We ran PBEsol on a rhombohedral TaZrC2(10-14) slab (space group R-3m) and found that its work function is 3.59 eV.

We ran r2SCAN on the (101) surface of TaAlSi (space group Cmcm) and found that its work function is 4.31 eV.

We ran r2SCAN on the (111) surface of Hf2BN (space group Cmcm) and found that its work function is 3.19 eV.

We ran r2SCAN on the (001) surface of Mo5GeB2 (space group I4/mcm) and found that its work function is 4.51 eV.